Computed values

At the MACE-MPA-0 (machine-learned potential) level, PdPb₂O₃ in Immm shows a ΔE_f of -0.91 eV per atom. According to HSE06+D3, AlInS₂Se in Cmc2₁ ((010)-plane biaxial strain: +1.5%) has a maximum first-shell bond length around aluminum of 2.417 Å and a perpendicular strain ε_⊥ along the (010) normal of -1.164 %. According to DFT (r2SCAN), CuPtCo₃ in R3m (P = 7.5 GPa) has a density of electronic states g(E) within roughly 0.2 eV on either side of the Fermi level of 0.684 states/eV per atom, a spin polarization near the Fermi level of -60.06 % and a maximum local spin moment of 1.958 μB. According to PET-OMat-S (machine-learned potential), Mn3Fe2Ni in P3m1 has a ΔE_f of 0.03 eV per atom. At the PET-MAD-S 1.6 (machine-learned potential) level, Tl₅HF₄ in C2/m shows an atomic volume of 21.1 Å^3/atom. At the DFT (PBEsol) level, Ru₃WTi₂Si₃ in Amm2 (with the lattice vectors of Zr₂WRu₃Si₃) shows a calculated electronic band gap of 0.00 eV. At the DFT-LDA level, FeI4 in I-42m shows a magnetization M of 0.80 μB per atom. At the DFT (PBEsol) level, Zn₂Cd₃MgO₆ in Cm shows a ΔE_f of -1.44 eV per atom. At the hybrid DFT (HSE06) level, ZnSiN2 in R-3m (on the lattice of ZnCN2) shows a calculated electronic band gap of 0.00 eV. According to HISS, NpS2 in P4/nmm has a maximum local spin moment of 3.594 μB. At the MS1 level, CrB-type ScSi (P = 8 GPa) shows an atomic volume of 17.1 Å^3/atom. According to DFT-LDA, Ga₂Cu₄TiSc in P4/mmm has a density of electronic states g(E) within roughly 0.2 eV on either side of the Fermi level of 0.694 states/eV per atom, a spin polarization near the Fermi level of 10.45 % and a maximum local spin moment of 0.184 μB. According to DFT (PBEsol), TiCa₂O₄ in I4/mmm has an orientationally averaged effective hole mass (harmonic average) of 1.347 m_e. At the DFT (r2SCAN) level, SnPb₄S₃Se₂ in I4/mmm shows a median optical transition energy of 2.880 eV. According to hybrid DFT (HSE06), AgYO₂ in P6₃/mmc has an atomic volume of 16.5 Å^3/atom. At the DFT (r2SCAN) level, W₄Ta₃ in I4/mmm shows an atomic volume of 16.7 Å^3/atom.